Computed values

Within ωB97M-V//ωB97X-D3(BJ), the gas-phase dissociative electron attachment e⁻ + SiH2Me → SiHMe⁻ + H (remark: not checked against measurements) is found to have an E_th (thermochemical, 0 K) of 2.15 eV. the gas-phase dissociative ionization e⁻ + B(SMe)3 → B(SMe)2 + SMe⁺ + 2 e⁻ was studied in PBE0-D3(BJ)//ωB97X-D3(BJ) (remark: not checked against measurements), where its E_th (thermochemical, 0 K) equals 13.24 eV. the gas-phase dissociative ionization e⁻ + CoCl(CO)3 → Co(CO)3 + Cl⁺ + 2 e⁻ was studied in r2SCAN-D4//ωB97X-D3(BJ) (remark: not checked against measurements; a ground state's spin is unsure), where its E_th (thermochemical, 0 K) equals 16.40 eV. the gas-phase dissociative ionization e⁻ + CrO2H(OiPr) → CrO2H + OiPr⁺ (rearranged) + 2 e⁻ was studied in ωB97M-V//ωB97X-D3(BJ) (remark: not checked against measurements; the double hybrid and the other functionals disagree), where its E_th (thermochemical, 0 K) equals 9.08 eV. the gas-phase dissociative electron attachment e⁻ + Mo(PhEt)(CO) → Mo(PhEt)⁻ + CO (PhEt: ethylbenzene) was studied in ωB97M-V//ωB97X-D3(BJ) (remark: not checked against measurements), where its E_th (thermochemical, 0 K) equals 1.47 eV. Within B2GP-PLYP-D3(BJ)//ωB97X-D3(BJ), the gas-phase dissociative electron attachment e⁻ + SiH3(OSiMe3) → SiH2(OSiMe3) + H⁻ (remark: not checked against measurements) is found to have an E_th (thermochemical, 0 K) of 3.34 eV. the gas-phase ion-pair formation e⁻ + PCl2(SMe) → PCl2⁺ + SMe⁻ + e⁻ was studied in CCSD(T)//ωB97X-D3(BJ) (remark: not checked against measurements), where its E_th (thermochemical, 0 K) equals 9.44 eV. Within r2SCAN-D4//ωB97X-D3(BJ), the gas-phase ion-pair formation e⁻ + c-C4H3F5 → C4H2F5⁺ (SMILES FC1[CH]C(F)(F)C1(F)F) (rearranged) + H⁻ + e⁻ (parent molecule: 1,1,2,2,3-pentafluorocyclobutane) (remark: not checked against measurements) is found to have an E_th (thermochemical, 0 K) of 11.41 eV.